{"compound": "Zr3CuAl3Si2", "space_group": "P31m", "system": "Pb incorporated on the Al sublattice, 1-in-9 replacement", "method": "LDA", "density of states within about 0.4 eV of the Fermi level [states/eV per atom]": 0.427}
{"compound": "K2NaAlP2", "space_group": "Ibam", "system": "Ba incorporated on the K sublattice, 1-in-8 replacement", "method": "r2SCAN+rVV10", "remark": "doubtful: the moment doesn't fit the electron count, so bands are partly filled on this k-mesh", "computed widest gap near the Fermi level [eV]": 1.815, "computed gap between filled and empty levels [eV]": 0.000}
{"compound": "Sr3Co2O4Cl2", "system": "thin film exposing the (101) face, ≈8 Å thick, Co → Fe substitution at the outermost Co sites", "method": "HSE06", "net magnetic moment [μB per atom]": 0.64}
{"compound": "Ti2Ru3Sb2", "space_group": "R3m", "system": "neutral Ti on the Ru site (site 2 of 3), 28-site supercell", "method": "HLE17", "net spin moment of the cell [μB]": 3.922, "largest spin moment on one atom [μB]": 1.345}